First-principles data

With r2SCAN+rVV10, we obtain for Cs7Co4Se8 in C2/c, #15 a conduction-band effective mass along a of 43 m0 and an effective mass of electrons along the crystallographic b axis of 46 m0. With r2SCAN+U, we obtain for AmV2(P2O7)2 in P-1 a mean atomic volume of 12.3 Å³ per atom. Calculations on Rb6Si10O23 in Amm2, #38 with r²SCAN yield an average atomic basin volume of rubidium from Bader analysis of 27.2 Å³, an average atomic basin volume of silicon from Bader analysis of 2.8 Å³ and an average atomic basin volume of oxygen from Bader analysis of 18.3 Å³. With r2SCAN+rVV10, we obtain for K3UV2Se6 in C2/m, #12 a m_e* at 17° from [10−1] of 3.4 m0, an effective mass of electrons along the crystallographic b axis of 6.9 m0 and a m_e* at 9° from [101] of 9.6 m0. Calculations on MgIr2Ga in P4/mmm, #123 with r²SCAN yield a mean Bader charge on magnesium atoms of 1.62 e, a mean Bader charge on iridium atoms of -1.24 e and a mean Bader charge on gallium atoms of 0.86 e. With r2SCAN+U, we obtain for CuIr2O6 in P42/mnm, #136 a plasma frequency ω_p of 1.42 eV, a r.m.s. Fermi speed of 1.61 ×10⁵ m/s, a product of resistivity and mean free path of 44.8 ×10⁻¹⁶ Ω m², an ω_p,min of 0.91 eV, a largest principal value of ω_p of 1.62 eV and a ρ_0λ along the best axis of 35.8 ×10⁻¹⁶ Ω m². With r2SCAN+U+rVV10, we obtain for Cs2WI6 in Fm-3m a net magnetization of 0.00 Bohr magnetons per atom. With r2SCAN+rVV10, we obtain for ZnAs2O4 in P21/c a shear modulus μ of 22.0 GPa, a Young's modulus (Y) of 55.7 GPa, a Poisson's ratio σ of 0.27, a D_calc of 4.70 g/cc, an inverse volume compressibility of 39.2 GPa and a universal anisotropy factor A_U of 0.70. As measured, it has a density of 4.62 g/cm³ (leiteite, single crystal). With r²SCAN, we obtain for MgAu3In5 in C2/c, #15 a n(Au 5d) per atom summed over filled states of 9.6, a mean energy of the filled gold 5d states measured from the Fermi level of -5.34 eV, a n(In 5s) per atom summed over filled states of 1.3, a mean energy of the filled indium 5s states measured from the Fermi level of -5.62 eV, a n(In 5p) per atom summed over filled states of 2.2 and a mean energy of the filled indium 5p states measured from the Fermi level of -3.41 eV. Calculations on Ag3AsO4 in P-43n, #218 with r²SCAN yield a D_calc of 6.64 g/cc. When Ag3AsO4 (P-43n) is measured, the density is 6.657 g/cm³. Calculations on Rb2CrAs2 in Ibam with r2SCAN+rVV10 yield a density of states at the Fermi level of 0.69 per eV per atom. With r²SCAN, we obtain for RhPdCu3 in Cm, #8 an average interband dielectric loss factor ε″ over the 800–2500 nm band of 64. Calculations on Pd2Pt6In in P42/mnm, #136 with r²SCAN yield an average atomic basin volume of palladium from Bader analysis of 14.3 Å³, an average atomic basin volume of platinum from Bader analysis of 16.4 Å³ and an average atomic basin volume of indium from Bader analysis of 12.8 Å³. Calculations on Cs2AcCo2O6 in R-3m, #166 with r2SCAN+U yield a density of states at the Fermi energy including spin-orbit interaction of 0.38 per eV per atom. Calculations on Ra2La4CuPtO10 in Cmmm, #65 with r²SCAN yield a formation energy per atom of -2.86 eV per atom. Calculations on Sc4Rh2AuIn in R-3m with r²SCAN yield a Sc–Au nearest-neighbor distance of 2.80 Å, a Sc–Rh nearest-neighbor distance of 2.84 Å and a Sc–In nearest-neighbor distance of 2.93 Å.